{"compound": "Fe4Ni3PtSi16", "space_group": "P4/mmm", "method": "PBEsol", "density [g/cm³]": 5.53, "energy above competing phases [meV/atom]": 33, "states at Fermi level [per eV per atom]": 0.35}
{"compound": "cubic lanthanum aluminum oxide", "space_group": "Pm-3m", "system": "(3 1 0) surface", "method": "r²SCAN", "surface energy [J/m2]": 1.80}
{"compound": "VIn6Fe3Zn2O18", "space_group": "P-62m", "method": "r2SCAN+U", "energy of formation [eV/atom]": -1.90}
{"compound": "CrVB2", "space_group": "P2_1/m", "method": "r²SCAN", "energy of formation [eV/atom]": -0.67}
{"compound": "CsBiMn4Te3", "space_group": "Amm2", "method": "HSE06", "energy of formation [eV/atom]": -0.71}
{"compound": "Ga2Sb2S", "space_group": "P-6m2", "system": "(11-23) surface", "method": "r2SCAN+rVV10", "surface energy [J/m2]": 0.22}
{"compound": "VGa2Fe2O8", "space_group": "Cm", "method": "r2SCAN+U", "bulk modulus [GPa]": 168}
{"compound": "CuNbO4", "space_group": "C2/m", "method": "r²SCAN", "net moment [μB/atom]": 0.00}
{"compound": "BaYCuO3", "space_group": "Pnma", "method": "r²SCAN", "net moment [μB/atom]": 0.00}
{"compound": "MnCo3Se4", "space_group": "P-3m1", "method": "r2SCAN+rVV10", "largest atomic moment [μB]": 3.89, "magnetisation [T]": 0.00, "size of the spin polarisation at Fermi level [%]": 0.00, "lead of parallel spins over the best other order [meV per magnetic atom]": -52}
{"compound": "Cu3AgS8", "space_group": "R-3", "method": "derived from the RPA on formation and cohesion (on r2SCAN's orbitals)", "formation energy per S atom by the RPA [eV]": -0.17}
{"compound": "CsOs3W2O14", "space_group": "R-3m", "method": "r2SCAN+U", "volume [Å³/atom]": 18.0}
{"compound": "CaCoC", "space_group": "P21/c", "method": "r²SCAN", "energy of formation [eV/atom]": -0.12}
{"compound": "Al8Fe4Nb", "space_group": "I4/mmm", "system": "double counting: fixed, bands: pbesol, kelvin: 600", "method": "PBEsol+DMFT at 600 K with a fixed double counting", "magnetic ions' share of the states at the poorer edge of the gap by DMFT, taken as 0 if there is no gap or a wide band sets it [%]": 0.00}
{"compound": "Ru2TiP3", "space_group": "Pmn2_1", "method": "r2SCAN+rVV10", "remark": "the magnetic order is undecided", "net moment [μB/atom]": 0.02}
{"compound": "Mn4Bi2O9", "space_group": "C2/c", "method": "r²SCAN", "bulk modulus [GPa]": 150}